- KFeF$_{6}$ (space group R$\bar{3}$m, No. 166): B3LYP Hill-averaged shear modulus G$_{H}$ 5.54 GPa, aggregate Young's modulus Y (VRH) 14.82 GPa, C$_{11}$ 23.26 GPa, C$_{12}$ 13.10 GPa, C$_{13}$ 8.66 GPa, C$_{33}$ 29.14 GPa
- Cd$_{4}$Hg$_{2}$S$_{3}$Te$_{2}$Se (space group Cm, No. 8): PBEsol Hill-averaged shear modulus G$_{H}$ 14.53 GPa, aggregate Young's modulus Y (VRH) 39.75 GPa, largest normal-mode wavenumber at the simulation cell's Brillouin-zone center 278.2 cm-1, Cd$_{4}$Hg$_{2}$S$_{3}$Te$_{3}$–Cd$_{4}$Hg$_{2}$S$_{3}$Se$_{3}$ mixing energy (Cm endmembers as reference) 8.379 meV/atom, ν$_{H}$ 0.368, polycrystalline longitudinal elastic wave velocity v$_{l}$ 3.337 km s⁻¹
- In$_{5}$Ga$_{2}$P$_{7}$ (space group I$\bar{4}$m2, No. 119): PET-OMAD-S (machine-learned potential) Hill-averaged shear modulus G$_{H}$ 33.62 GPa, aggregate Young's modulus Y (VRH) 86.71 GPa, C$_{11}$ 120.1 GPa, C$_{12}$ 31.24 GPa, C$_{13}$ 54.20 GPa, C$_{33}$ 99.25 GPa
- ZrNi$_{2}$In$_{3}$ (space group P6/mmm, No. 191): PET-OMat-S (machine-learned potential) Hill-averaged shear modulus G$_{H}$ 47.42 GPa, aggregate Young's modulus Y (VRH) 124.2 GPa, C$_{11}$ 149.6 GPa, C$_{12}$ 80.45 GPa, C$_{13}$ 83.78 GPa, C$_{33}$ 188.9 GPa
- nickel diphosphide (space group P2$_{1}$/c, No. 14): PET-OMAD-S (machine-learned potential) Hill-averaged shear modulus G$_{H}$ 69.02 GPa, aggregate Young's modulus Y (VRH) 175.8 GPa, energy relative to the pyrite phase 143.8 meV/atom, ν$_{H}$ 0.273, polycrystalline longitudinal elastic wave velocity v$_{l}$ 6.718 km s⁻¹, polycrystalline transverse sound velocity 3.753 km s⁻¹
- AgRu7 (space group P4/mmm): GFN1-xTB (tight binding) Hill-averaged shear modulus G$_{H}$ 90.14 GPa, aggregate Young's modulus Y (VRH) 230.5 GPa, C$_{11}$ 351.9 GPa, C$_{12}$ 67.58 GPa, C$_{13}$ 117.1 GPa, C$_{33}$ 258.6 GPa
- RbKTe$_{5}$ (space group Cm, No. 8): PET-OMat-S (machine-learned potential) Hill-averaged shear modulus G$_{H}$ 6.62 GPa, aggregate Young's modulus Y (VRH) 16.79 GPa, ν$_{H}$ 0.267, polycrystalline longitudinal elastic wave velocity v$_{l}$ 2.154 km s⁻¹, polycrystalline transverse sound velocity 1.214 km s⁻¹, Debye temperature Θ$_{D}$ from the average sound velocity 117.3 K
- Ag$_{3}$ScCl$_{6}$ (space group R$\bar{3}$, No. 148): LDA Hill-averaged shear modulus G$_{H}$ 11.32 GPa, aggregate Young's modulus Y (VRH) 31.56 GPa, C$_{11}$ 67.94 GPa, C$_{12}$ 45.03 GPa, C$_{13}$ 41.42 GPa, C$_{33}$ 58.87 GPa
- ZrNbP$_{2}$ (space group R3m, No. 160): MACE-MPA-0 (machine-learned potential) Hill-averaged shear modulus G$_{H}$ 71.80 GPa, aggregate Young's modulus Y (VRH) 176.7 GPa, C$_{11}$ 185.7 GPa, C$_{12}$ 35.49 GPa, C$_{13}$ 89.33 GPa, C$_{33}$ 204.0 GPa
- Te4SbAs3I4 (space group Cm): SevenNet-l3i5+D3(BJ) (machine-learned potential) Hill-averaged shear modulus G$_{H}$ 8.81 GPa, aggregate Young's modulus Y (VRH) 22.98 GPa, largest normal-mode wavenumber at the simulation cell's Brillouin-zone center 193.6 cm-1, TeAsI–TeSbI mixing energy (P21/m endmembers as reference) 5.906 meV/atom, ν$_{H}$ 0.304
- BaLaPt$_{2}$Zn$_{2}$ (space group P$\bar{3}$m1, No. 164): BLYP Hill-averaged shear modulus G$_{H}$ 16.76 GPa, aggregate Young's modulus Y (VRH) 45.99 GPa, C$_{11}$ 92.25 GPa, C$_{12}$ 69.32 GPa, C$_{13}$ 41.26 GPa, C$_{33}$ 69.45 GPa
- KNa$_{5}$H$_{4}$F$_{2}$ (space group Cm, No. 8): SevenNet-0 (machine-learned potential) Hill-averaged shear modulus G$_{H}$ 12.59 GPa, aggregate Young's modulus Y (VRH) 31.49 GPa, largest normal-mode wavenumber at the simulation cell's Brillouin-zone center 818.7 cm-1, K$_{3}$H$_{2}$F–Na$_{3}$H$_{2}$F mixing energy (P$\bar{3}$m1 endmembers as reference) 26.89 meV/atom, ν$_{H}$ 0.251, polycrystalline longitudinal elastic wave velocity v$_{l}$ 4.502 km s⁻¹
- Mg$_{2}$AuAg (space group P4/mmm, No. 123): PET-OMAD-S (machine-learned potential) Hill-averaged shear modulus G$_{H}$ 30.32 GPa, aggregate Young's modulus Y (VRH) 80.35 GPa, C$_{11}$ 132.4 GPa, C$_{12}$ 28.86 GPa, C$_{13}$ 68.88 GPa, C$_{33}$ 91.74 GPa
- Nb$_{2}$Mo$_{2}$V$_{3}$CrC$_{4}$ (space group I4mm, No. 107): SevenNet-0 (machine-learned potential) Hill-averaged shear modulus G$_{H}$ 76.26 GPa, aggregate Young's modulus Y (VRH) 207.0 GPa, largest normal-mode wavenumber at the simulation cell's Brillouin-zone center 741.0 cm-1, NbMoCr$_{2}$C$_{2}$–NbMoV$_{2}$C$_{2}$ mixing energy (P4mm endmembers as reference) -0.824 meV/atom, ν$_{H}$ 0.357, polycrystalline longitudinal elastic wave velocity v$_{l}$ 6.754 km s⁻¹
- BaCdPb (space group P6$_{3}$/mmc, No. 194): PET-OMAD-S (machine-learned potential) (remark: doubtful: it relaxed to a cell whose proportions differ from the given one's by over 8%) Hill-averaged shear modulus G$_{H}$ 17.25 GPa, aggregate Young's modulus Y (VRH) 42.36 GPa, C$_{11}$ 70.62 GPa, C$_{12}$ 18.99 GPa, C$_{13}$ 20.14 GPa, C$_{33}$ 20.68 GPa
- InGa2AlSbAs3 (space group Amm2): PET-MAD-S 1.6 (machine-learned potential) Hill-averaged shear modulus G$_{H}$ 32.29 GPa, aggregate Young's modulus Y (VRH) 81.80 GPa, largest normal-mode wavenumber at the simulation cell's Brillouin-zone center 321.4 cm-1, InGa$_{2}$AlSb$_{4}$–InGa$_{2}$AlAs$_{4}$ mixing energy (Amm2 endmembers as reference) 37.15 meV/atom, ν$_{H}$ 0.267, empirically estimated Vickers hardness 4.876 GPa